CdHgZnTe₃ (space group P3m1, #156) (-0.8% uniaxial strain along [11-20]) was studied in PBE+D3, where its calculated band gap equals 0.16 eV.

Li3OCl (space group Pm-3m) was studied in HSE06@PBE, where its calculated band gap equals 6.49 eV.